Calculated properties

LAK on r2SCAN geometries run on a-InGaZnO (In:Ga:Zn = 2:1:1), O atom (of a hydroxyl; neighbours Zn at 2.05 Å (which has 4 O), In at 2.23 Å (6 O), In at 2.25 Å (6 O); H at 0.979 Å; 0.98 Å from the defect) at interstitial H (charge -1; as a hydroxyl; nearest metals In at 2.6 Å, Zn at 2.6 Å, In at 2.6 Å, In at 2.6 Å and Zn at 2.7 Å) (remark: such values missed their lab check; a learned potential made the glass; it may ionize in a larger cell; metals trap two of the electrons, and in HSE06 such forms are almost never as stable as charge +1) finished: ¹⁷O NMR quadrupolar coupling parameter C_Q = -6.08 MHz, quadrupolar asymmetry = 0.29
HSE06 on r2SCAN geometries run on a-InGaZnO (In:Ga:Zn = 1:1:4), Zn atom (bonded to 4 O at 1.94 to 2.05 Å), undefected host, quenched structure no. 3 (remark: such values missed their lab check; a learned potential made the glass) finished: electric quadrupole interaction constant C_Q(⁶⁷Zn) = -21.8 MHz
r2SCAN+rVV10 run on OH-terminated amorphous SiO2 (4.1 OH nm⁻²), reaction [C2H3O2]* + HfCl4 → Cl* + [C2H3O2]HfCl3 at a full inhibitor layer of acetic acid (bound by AcOH + OH* → C2H3O2* + H2O; 3.4 per nm²), surface cell area 1.45 nm² (remark: not checked against measurements; an unconfirmed saddle; one patch of a glass that a learned potential made; the slab has a lower form) finished: transition-state level, with the zero of energy at the separated reactants = -0.16 eV, activation barrier from the adsorbed state = 1.20 eV
transition-state theory on rev-vdW-DF2//r2SCAN+rVV10 run on clean (110) surface of InP, reaction Be (adatom) + In (top layer) → Be (top layer) + In (adatom) (an adatom's exchange into the top layer), 1.47 nm² supercell (remark: not checked against measurements) finished: log10[k(400 °C)/s⁻¹] = 10.7, log10[k(550 °C)/s⁻¹] = 11.1, log10[k(700 °C)/s⁻¹] = 11.4
HSE06 run on wurtzite GaN (P63mc), interstitial F, charge 0, spin 1/2, about Cs symmetry (remark: this charge is never the stable one) finished: integrated spin density summed over all F sites = 0.07 electrons, integrated spin density summed over all Ga sites = -0.01 electrons, integrated spin density summed over all N sites = 0.94 electrons
optB86b-vdW on r2SCAN geometries run on Ir (#225), vacancy-mediated migration of Fe, substitutional on the Ir site, paired with V_Ir (remark: not checked against measurements) finished: activation energy for migration in three dimensions = 2.32 eV, highest saddle-point energy for solute jumps, relative to the most stable solute–vacancy pair = 1.44 eV, binding energy of the solute–vacancy pair (positive values mean binding) = -0.08 eV
scalar-relativistic r2SCAN run on arsenic–tungsten neutral-atom pair in isolation, positive sign corresponds to δ+ on W, lowest electronic state obtained finished: dipole moment with the atoms 1.4 Å apart = -0.55 D, dipole moment with the atoms 1.5 Å apart = 0.82 D, dipole moment with the atoms 1.6 Å apart = 1.55 D, dipole moment with the atoms 1.8 Å apart = 2.51 D, dipole moment with the atoms 2 Å apart = 3.10 D, dipole moment with the atoms 2.2 Å apart = 3.42 D
r²SCAN run on wurtzite-type AlN with magnesium substituted on 12.5% and tin on 12.5% of the cation sites, zero stress, single Al36Mg6Sn6N48 SQS, lowest-energy unconstrained switching path found, 48 f.u. reversed (remark: not checked against measurements) finished: ferroelectric switching barrier = 72.0 meV per formula unit
PBE0-D3(BJ)//ωB97X-D3(BJ) run on gas-phase ion-pair formation e⁻ + SiCl2(NCMe) → SiCl(NCMe)⁺ + Cl⁻ + e⁻, NCMe: acetonitrile (remark: not checked against measurements) finished: reaction threshold energy from thermochemistry at 0 K = 6.67 eV
r2SCAN with semicore states run on a-InGaZnO4 obtained at a quenching rate of 270 K ps⁻¹, O atom (bonded to 2 In and 1 Ga at 1.85 to 2.14 Å) (the lower in coupling of 2 such), undefected host, quenched structure no. 5 (remark: such values missed their lab check; a learned potential made the glass) finished: ¹⁷O NMR quadrupolar coupling parameter C_Q = 4.25 MHz
RPBE//rev-vdW-DF2 run on Co(cyclo[CCHCHCHCH])(CO)2 on Co(0001) (remark: the same calculation in rev-vdW-DF2 missed its lab check; some starts fell apart, so it may be short-lived) finished: energy of formation from Co(s), CH4(g), H2O(g) and H2(g) = 10.86 eV
r2SCAN+rVV10//rev-vdW-DF2 run on Al(CH3)BrCl adsorbed on an aluminum-terminated γ-TiAl(110) slab (remark: the same calculation in rev-vdW-DF2 missed its lab check on binding energies; the slab's lower magnetic state isn't used) finished: harmonic Gibbs free energy of adsorption at 10 Pa and 200 °C = -0.55 eV, harmonic Gibbs free energy of adsorption at 10 Pa and 300 °C = -0.28 eV, harmonic Gibbs free energy of adsorption at 10 Pa and 400 °C = -0.02 eV
ωB97X-D3(BJ) run on gas-phase reaction MoF6 + Si(NH2)4 → Mo(NH2)F5 + SiF(NH2)3, second reactant: a molecular model of an amino group; surface modeled: silicon nitride finished: 298 K reaction entropy at 1 bar = 37.2 J/(mol K), reaction zero-point energy change ΔE_ZPE = 0.4 kJ mol⁻¹
PBE0-D3(BJ)/SMD//B3LYP-D4 with no outer waters run on aqueous conversion of [Hf(C2H4NO2)(OH)3(H2O)2] (distorted pentagonal bipyramidal, singlet, ligand bound by 1 O on N and 1 carbonyl O, protonated at amide N) to [Hf(C2H4NO2)(OH)3] (trigonal bipyramidal, singlet, ligand bound by 1 O on N and 1 carbonyl O, protonated at amide N), balanced by liquid water; ligand, in any protonation state: acetohydroxamate (remark: not checked against measurements) finished: ΔG⦵ at 25 °C = -15.0 kJ mol⁻¹
r2SCAN+rVV10 run on a rearranged form of bare β-Ga2O3(010), after adsorbing 7.3 HF per nm², 1.37 nm² cell (remark: a rebuilt layer, which a real surface needn't reach) finished: avg. Bader partial charge prior to modification, surface Ga binding 1 added F = 1.92 e, mean QTAIM (Bader) atomic charge of surface Ga in the modified surface, 1 added F attached = 2.03 e, initial mean bond distance to back-bonded O neighbours, intact bonds, for surface Ga that takes up 1 added F = 1.953 Å, average backbond length to O after the modification for surface Ga bound to 1 of the added F (intact backbonds only) = 1.887 Å
PBEsol run on polar orthorhombic (Pca21) Hf0.5Zr0.5O2, clamped to the polar phase's (111) plane at +1% biaxial strain, in its own lowest orientation, one quasi-random Hf16Zr16O64 cell (remark: not checked against measurements) finished: shortest axis of the pseudocubic unit cell = 5.055 Å, intermediate edge length of the pseudocubic cell = 5.072 Å, longest edge of the pseudocubic cell = 5.266 Å
r2SCAN+rVV10 run on wurtzite AlN with B on 8.33% of the cation sites, (0001) film at -2% biaxial strain, one quasi-random Al44B4N48 cell (remark: not checked against measurements) finished: static dielectric constant perpendicular to c at fixed strain = 7.77, ε33^S (static) = 9.40
ωB97X-D3(BJ) run on gaseous Ni(CO)2(thf)⁻, doublet, in loosely held pieces, anion of: dicarbonyl(tetrahydrofuran)nickel finished: Hirshfeld partial charge on nickel = -0.25 e, net Hirshfeld spin population at the Ni site = 0.03
ωB97X-D3(BJ) run on gaseous CrBr3⁻, quintet, anion of: chromium tribromide finished: harmonic vibrational wavenumber (mode 1 of 6, in increasing order) = 39 cm-1, harmonic vibrational wavenumber (mode 2 of 6, in increasing order) = 58 cm-1, harmonic vibrational wavenumber (mode 3 of 6, in increasing order) = 95 cm-1, harmonic vibrational wavenumber (mode 4 of 6, in increasing order) = 180 cm-1, harmonic vibrational wavenumber (mode 5 of 6, in increasing order) = 300 cm-1, harmonic vibrational wavenumber (mode 6 of 6, in increasing order) = 318 cm-1
optB88-vdW//r2SCAN+rVV10 run on clean (100)-oriented TiN surface, (benzene)(1,3-cyclohexadiene)ruthenium adsorbed on a full inhibitor layer of acetylacetone (enol) (bound by Hacac → C5H7O2* + ½ H2; 3.4 per nm²), surface cell area 1.78 nm² (remark: not checked against measurements; its electronic state is in doubt) finished: molecular E_ads, negative for exothermic adsorption = -0.76 eV
transition-state theory on rev-vdW-DF2//r2SCAN+rVV10 run on OH-terminated amorphous Al2O3 (7.2 OH nm⁻²), reaction [C2H5O]* + MoCl5 → Cl* + [C2H5O]MoCl4 at a full inhibitor layer of ethanol (bound by EtOH + OH* → C2H5O* + H2O; 5.4 per nm²), cell footprint 1.11 nm², gas pressure set to 10 Pa (remark: not checked against measurements; from a constrained structure, not a true saddle; in the adsorbed product the ligand only bridges to the surface; one patch of a glass that a learned potential made; the slab has a lower form; with estimated vibrations) finished: log10 of the net rate per site in s⁻¹ at 250 °C, ignoring competing reactions = -0.3, log10 of the net rate per site in s⁻¹ at 400 °C, ignoring competing reactions = -0.8, log10 of the net rate per site in s⁻¹ at 550 °C, ignoring competing reactions = -1.1
r2SCAN+rVV10 on rescaled PBEsol geometries run on CoSi2, {100}-microfaceted close-packed step (A step) on the (111) surface, fluorite structure, unreconstructed, terraces terminated by a complete Si-Co-Si trilayer, single-layer step, from vicinal (335) with terrace width 11.9 Å, third most stable edge termination in PBEsol at mid-range chemical potentials, lowest-coordinated atom 4-fold Co, Si deficit of 1 per period relative to bulk plus terraces (remark: such dipoles came out smaller than the few measured ones) finished: dipole moment per step-edge period μ_step (positive for a work function decrease) = 0.667 D
rev-vdW-DF2 run on SiH3 adsorbed on Mo(110) already carrying 2.7 N(CH3)2 adsorbates per square nanometre, supercell area of 1.12 nm² finished: net QTAIM charge on the adsorbate = -0.68 e, ΔΦ (after minus before adsorption) = 0.03 eV, maximum harmonic vibrational wavenumber of the adsorbate = 2106 cm-1
r2SCAN+rVV10//rev-vdW-DF2 run on CH3CH(CH2)CH3 transfer from Al(CH3CH(CH2)CH3)3Br* to the Al-terminated Al3Ti(110) surface to give Al(CH3CH(CH2)CH3)2Br* and CH3CH(CH2)CH3* (remark: this method puts whole depositions too far uphill) finished: reaction energy with each species adsorbed separately = -0.39 eV